Simulation summary

Within r2SCAN+rVV10, tetragonal BaNa<sub>2</sub>O in P4/nmm, No. 129 is found to have a density of 2.89 g/cm³, a cohesive energy of 3.18 eV/atom and a D(E<sub>F</sub>) of 0.262 per eV per atom.
Within r²SCAN, orthorhombic InHgBa in Imm2, No. 44 is found to have a density of 7.81 g/cm³, a decomposition energy ΔE<sub>d</sub> (compound minus competing phases) of -8 meV/atom, a cohesive energy of 2.26 eV/atom and a D(E<sub>F</sub>) of 0.43 per eV per atom.
rhombohedral AlInSe<sub>3</sub> in R3m, No. 160 was studied in r²SCAN, where its density equals 4.80 g/cm³, its decomposition energy ΔE<sub>d</sub> (compound minus competing phases) equals 38 meV/atom and its cohesive energy equals 3.54 eV/atom.
Within r²SCAN, rhombohedral AgInSe<sub>2</sub> (silver indium diselenide) in R-3m, No. 166 is found to have a density of 7.00 g/cm³, a decomposition energy ΔE<sub>d</sub> (compound minus competing phases) of 66 meV/atom, a cohesive energy of 3.05 eV/atom and a D(E<sub>F</sub>) of 0.15 per eV per atom. When AgInSe2 (I-42d) is measured, the cohesive energy is 3.122 eV per atom (heat of atomization). When AgInSe2 (chalcopyrite, I-42d) is measured, the density is 5.81 g/cm³ (X-ray).
Within optB86b-vdW, alpha-SnS in Pnma is found to have a density of 5.13 g/cm³ and a decomposition energy ΔE<sub>d</sub> (compound minus competing phases) of -120 meV/atom. Experimentally, it has a density of 5.2 g/cm³ (orthorhombic).
Within r²SCAN, LiN3 in P6/mmm is found to have a density of 1.42 g/cm³, a decomposition energy ΔE<sub>d</sub> (compound minus competing phases) of -6 meV/atom, a cohesive energy of 4.15 eV/atom and a D(E<sub>F</sub>) of 0.38 per eV per atom. In experiments on LiN3 (C2/m), the density is 1.83 g/cm³ (298 K).
Within r²SCAN, BaZnSn3 in I4mm is found to have a density of 6.47 g/cm³, a decomposition energy ΔE<sub>d</sub> (compound minus competing phases) of 43 meV/atom, a cohesive energy of 3.06 eV/atom and a D(E<sub>F</sub>) of 0.35 per eV per atom.
orthorhombic Ir<sub>2</sub>CaB<sub>2</sub> in Fddd, No. 70 was studied in r²SCAN, where its density equals 10.12 g/cm³, its decomposition energy ΔE<sub>d</sub> (compound minus competing phases) equals -99 meV/atom, its cohesive energy equals 6.52 eV/atom and its D(E<sub>F</sub>) equals 0.14 per eV per atom.